First-principles data

Within DD-PBE0 on HSE06 geometries, the Zn-vacancy pair (Zn_{Ga}–Va_{O}) in indium gallium zinc oxide InGaZnO₄ (P2/m) (Ga and Zn ordered in rows, charge 0, spin 1/2, on the O site with 2 Ga and 2 Zn at a mean 1.99 Å, about Cs symmetry, nucleus: In with 6 O at 2.16 to 2.21 Å, 4.86 Å from the atom with the most spin, mean of 2 alike) (remark: this charge is never the stable one; the isotropic part lacks core polarization) is found to have an A_iso(¹¹⁵In) of 53.8 MHz and a ¹¹⁵In anisotropic HF coupling A_aniso (A∥ = A_iso + 2A_aniso) of 0.85 MHz.

Sb randomly substituted for Al in Al (Fm3̄m) (2.9 defects per 100 lattice sites, static lattice, directionally averaged) was studied in r²SCAN + Kubo-Greenwood on PBEsol geometries, where its ρ_res equals 2.8 μΩ cm and its residual electrical resistivity normalized by defect concentration equals 0.97 μΩ cm per % of sites.

Within RPBE, Ru diffusion along the Σ9 (221)[1-10] symmetric tilt grain boundary in fcc Ir (remark: the same calculation in r2SCAN missed its lab check; not relaxed in its magnetic state) is found to have a ΔE_seg (reference: most stable solute site in bulk Ir, negative = segregation favored) of -0.05 eV.

Sc on Al's site next to Ti on Al's site in wurtzite AlN (P63mc) (charge 0, spin 1/2, about Cs symmetry, nucleus: Sc with 4 N at 2.03 to 2.09 Å, part of the defect, 3.12 Å from the atom with the most spin) was studied in DD-PBE0 on HSE06 geometries (remark: transition-metal guests' couplings missed their lab check), where its isotropic ⁴⁵Sc hyperfine coupling constant A_iso equals -5.71 MHz and its anisotropic hyperfine constant b of ⁴⁵Sc (A∥ = a + 2b) equals 2.53 MHz.

Cl bound to the Ti vacancy in titanium boride TiB₂ (P6/mmm) (Cl adjacent to 6 B and 2 Ti, including the cost of creating the Ti vacancy, relative to gas-phase Cl₂ and pure titanium) was studied in DFT-r2SCAN (remark: not checked against measurements), where its energy of solution ΔE_sol (ZPE not included) equals 10.46 eV and its zero-point-corrected energy of solution ΔE_sol equals 10.50 eV.

Within DFT-r2SCAN, an O atom (bonded to 3 Ga; to 2 Ga and 1 Zn without the defect; 2.55 Å from the defect) at interstitial H (charge -1; as H on metal; nearest metals Ga at 1.6 Å, Ga at 2.1 Å, Ga at 2.5 Å, Ga at 3.0 Å and Ga at 3.7 Å) in a-Ga-Zn-O (cation ratio Ga:Zn = 5:1) (remark: such values missed their lab check; a learned potential made the glass; usually not the lowest form at this charge; includes a lasting rearrangement of the glass) is found to have a ¹⁷O NMR quadrupolar coupling parameter C_Q of 3.62 MHz and an electric-field-gradient (EFG) asymmetry η of 0.89.

The reaction Et* + H* → C2H6 (ligand's removal by adsorbed hydrogen; following C2H6 → Et* + H*) on clean Pt(111) (surface cell area 1.07 nm²) was studied in r²SCAN+rVV10 (remark: not checked against measurements; its electronic state is in doubt), where its reaction energy with products at infinite separation equals 0.69 eV, its reaction energy with products still adsorbed equals 0.31 eV and its desorption energy of the volatile product equals 0.38 eV.

the gas-phase protolysis Ti(N(CH3)2)3Cp + N2H4 → Ti(N(CH3)2)3(NH2NH) + CpH was studied in transition-state theory with Eckart tunneling on PBE0-D3(BJ)//ωB97X-D3(BJ) (remark: the same calculation in ωB97M-V missed its lab check on rates; part of the path wasn't followed, so the barrier may be higher), where its log10 rate constant (cm3 molecule-1 s-1, 100 °C, high-P limit) equals -23.4, its log10 rate constant (cm3 molecule-1 s-1, 200 °C, high-P limit) equals -21.6, its log10 rate constant (cm3 molecule-1 s-1, 300 °C, high-P limit) equals -20.4 and its log10 rate constant (cm3 molecule-1 s-1, 400 °C, high-P limit) equals -19.6.

Within DFT-r2SCAN, Zn migration by the interstitial mechanism in ZrB2 (P6/mmm) (remark: not checked against measurements; may not be converged with the cell's size) is found to have a solution energy at the highest saddle point, relative to bulk Zn of 10.94 eV.

a C dangling bond (backed by three Si, a C adatom over a second-layer C) with added OH near the interface of SiO2 on the polar faces of 4H-SiC (0.4 Å into the amorphous SiO2 from interface 1, the Si face, (0001), of 4H-SiC against SiO2) was studied in DFT-HSE06 (remark: one site in one model; the defect moves or rebonds away from this site; its depth differs with its charge; this method missed its lab check), where its A_iso(29Si) of the atom with the highest spin population, q = +1 equals -79.7 MHz.

N on S's site next to interstitial H in 2H-WS2 (P63/mmc) (2H polytype, at the measured lattice, charge 0, C3v symmetry, local vibrational mode: the 2nd highest of 4, a bend or wag of H across its bond to N, 2-fold degenerate) was studied in DFT-PBEsol, where its harm. freq. equals 875 cm-1.

Zn-doped rock-salt CaO (2 Zn replacing Ca in 16 formula units) (one quasi-random cell, stress-free, space group Fmm2) was studied in r²SCAN+rVV10 (remark: not checked against measurements), where its O-projected weight of the valence band edge equals 0.98, its normalized projection of the CBM onto Ca atoms equals 0.38, its normalized projection of the CBM onto Zn atoms equals 0.33 and its normalized projection of the CBM onto O atoms equals 0.29.

Within r²SCAN-D4/SMD//B3LYP-D4, acid hydrolysis of the Si-O bond of Si(CF₃)(OH)₂-OSiH₃ by H₃O⁺ in water (cluster model of a low-k film or silane monolayer) (3 additional explicit water molecules, 1 M etchant, associative mechanism) (remark: this method missed its lab check; probably too high, as the hydronium must stay beside the bond) is found to have a Δ‡G at 25 °C (greatest increase from the reactants or any preceding local minimum) of 80.0 kJ mol⁻¹ and a decadic logarithm of the Eyring–Polanyi rate per bond in s⁻¹ at 25 °C with etchant at 1 mol dm⁻³ of -1.2.

Within PBEsol ΔSCF on r²SCAN+rVV10 geometries, a W atom (in Cl3HW; bonded to H and 3 Cl, and to 2 O of the surface) of the adsorbed product of the step O-WCl4* + AlHMe2 → O-WHCl3* + AlMe2Cl (earlier: WCl5 binds at O-H and loses Cl as HCl) on OH-terminated α-cristobalite SiO₂(101) bearing 4.9 single Si–OH groups per square nanometer (adsorption density 0.61 nm⁻²) (remark: its lab check passed, but had no case like this; its calibration, in a metal, may not carry over; the product may have lower forms; less sure, as electrons probably drifted into a level that the hole pulls down; about the mean of a spin-split line; less sure for a transition metal in a compound) is found to have a W 4f7/2 core-level binding energy (CLBE, from the surface's pre-adsorption vacuum level, aligned to one measured peak) of 40.04 eV.

An In atom (bonded to 5 O; 3.81 Å from the defect) at interstitial H (charge -1; as H on metal; nearest metals Zn at 1.6 Å, Zn at 1.8 Å, Zn at 2.9 Å, In at 2.9 Å and In at 3.1 Å) in a-In-Zn-O (cation ratio In:Zn = 2:1) was studied in HSE06 on r²SCAN geometries (remark: such values missed their lab check, which had only other elements; a learned potential made the glass; usually not the lowest form at this charge), where its ¹¹⁵In quadrupolar coupling constant C_Q equals -263 MHz.

N substituting for O near the SiO₂/GaN interfaces on both polar faces (depth 1.2 Å in a-SiO₂ from interface 2 with the N face (0001̄) of GaN, site with 2 Si neighbours) was studied in HISS (remark: one site in one model; one charge is only metastable; includes a wider rearrangement of the stack; not converged with the cell's size; the same calculation in HSE06 missed its lab check), where its defect transition level (+3/+2) above E_V of GaN equals -0.55 eV.